ωB97X-D3(BJ) run on the product complex of the gas-phase ligand exchange VCl4 + Al(C2H5)3 → V(C2H5)Cl3 + Al(C2H5)2Cl, doublet finished: Mayer bond order (MBO) of the additional Cl–Al bond linking the reactants = 0.61, Hirshfeld group charge Q of the atoms originating from the first reactant = -0.16 e, total spin population on the atoms of the first reactant = 1.06